{"compound": "bare monoclinic HfO2(001)", "system": "Mo atom (bonded to 6 C) of intact adsorbed Mo(CO)6, coverage 0.95 per nm²", "method": "r2SCAN+rVV10", "remark": "the surface is metastable, as it has a lower form; a bond of the surface opens", "shortest bond length Mo-C [Å]": 1.93, "longest bond length Mo-C [Å]": 2.19, "height above the adsorbate-free surface's top heavy atom [Å]": 3.0}